Simulation summary

crystal  case  functional  remark  quadrupole coupling C_Q of ¹⁷O [MHz]
a-InGaZnO4 (cooling rate 270 K/ps)  O atom (bonded to 1 In, 1 Ga and 1 Zn; 3.49 Å from the defect) at an O vacancy holding one H (charge -1; as H on metal; the missing O was bonded to 2 In, 1 Ga and 1 Zn; nearest metals In at 1.9 Å, Ga at 1.9 Å, Zn at 2.0 Å, In at 2.7 Å and Ga at 3.6 Å)  HSE06 on r2SCAN geometries  such values missed their lab check; a learned potential made the glass; it may ionize in a larger cell; metals trap two of the electrons, and in HSE06 such forms are almost never as stable as charge +1  5.80